Calculations on Cs3Ag3As2 (space group R-3m) with GGA-PBEsol yield a K_0 of 22 GPa.
With HISS, we obtain for the (11-20) surface of NaSe (space group P63/mmc) (4.7 Å film) a conduction band minimum below the vacuum level of 2.33 eV.